First-principles data

When Ir3Ge2 in #63 is calculated with r²SCAN, the imaginary part of the interband dielectric function at 3 eV is 18 and the imaginary part of the interband dielectric function at 5 eV is 11.